Calculated properties

compound	space group	system	theory	result
Li2MgThTe4	P2/m	-	CAM-B3LYP	lowest q = 0 optical phonon frequency ν_opt (minus sign if imaginary) -86.71 cm⁻¹
Ti2V2NiZn	I-4m2	-	BEEF-vdW	formation energy per atom -0.06 eV atom⁻¹
K2NaGaI4	P2/m	-	r2SCAN	V/N 39.7 A^3/atom
ZrHf2S2Se4	P-3m1	-	r2SCAN+rVV10	mass per unit volume 6.265 g/cc; mean nearest-neighbour (NN) spacing 2.620 Å; unit cell dimension a 3.723 Å; lattice parameter c 18.29 Å; average Hf-site bond length (6 nearest neighbors) 2.613 Å
In3Al2PSb4	R3m	+1% biaxial strain in the (0001) plane	HSE06	calculated Eg 0.28 eV
Y2TeSe	P4mm	-	r2SCAN	ρλ perpendicular to the c-axis 15.49 10⁻¹⁶ Ω m²; bulk resistivity × MFP, c direction 36.38 10⁻¹⁶ Ω m²
CaNiGe	P4/nmm	-	HSE06	V/N 19.5 A^3/atom
CdAl4P4Te	R3m	+2% uniaxial strain along [11-20]	PBEsol	E_strained − E_unstrained 2.717 meV per atom; uniaxial normal stress (compression negative) 1.911 GPa
LaNiBi	F-43m	-	r2SCAN	V/N 25.1 A^3/atom
Ag3NbS2Se2	Cmm2	-	vdW-DF3-opt1	formation energy per atom -0.43 eV atom⁻¹
Ni2InAuSn2	P-4m2	on the lattice of Cu2InAuSn2	HSE06	lowest q = 0 optical phonon frequency ν_opt (minus sign if imaginary) 55.91 cm⁻¹
ZrTiCSe	P-6m2	-	PBEsol	formation energy per atom -1.23 eV atom⁻¹
NaLi2BiCl6	R3	-	AM05	hole effective mass mh* harmonically averaged over directions 2.407 m_e
BaAu2Cu3	P6/mmm	-	PET-OMat-S (machine-learned potential)	V/N 19.6 A^3/atom
AlB2PAs2	Imm2	-	PET-OMat-S (machine-learned potential)	bulk elastic modulus 108 GPa
Cu4SnP10	R3m	-	PBEsol	formation energy per atom -0.15 eV atom⁻¹
SrTiPt2Ga	I-4m2	-	LDA	density of states N(E) averaged over approximately EF ± 0.2 eV 1.008 states/eV per atom
Sc2Ir3Ga	R-3m	-	PBEsol	V/N 16.2 A^3/atom
BaPdP	P63/mmc	-	PBEsol	mass per unit volume 6.472 g/cc; mean nearest-neighbour (NN) spacing 2.721 Å; unit cell dimension a 4.158 Å; lattice parameter c 9.414 Å; average Pd-site bond length (3 nearest neighbors) 2.401 Å
BaHfBi2	R-3m	+2% biaxial strain in the (0001) plane	r2SCAN	unit cell dimension a 4.546 Å; lattice parameter c 23.46 Å; mass per unit volume 8.705 g/cc; mean nearest-neighbour (NN) spacing 3.172 Å; shortest Ba–neighbor distance in the first coordination shell 3.519 Å; longest Ba bond length in the first coordination shell 3.519 Å
Ag3Al2GaO6	C2/m	-	PBEsol	S-wave velocity of the polycrystalline material 2.975 km s⁻¹; Debye temperature from elastic constants 443.6 K
TiNb3	P4/mmm	-	PBEsol	bulk elastic modulus 165 GPa
GaAl3BAs5	R3m	+1.5% biaxial strain in the (0001) plane	GFN1-xTB (tight binding)	V/N 20.8 A^3/atom
Ga3TeSe2	Cm	-0.5% biaxial strain in the (001) plane	HSE06+D3(BJ)	calculated lowest direct band-gap energy E_dir 1.455 eV; E_strained − E_unstrained 0.314 meV per atom; mean biaxial stress (tension positive) -0.420 GPa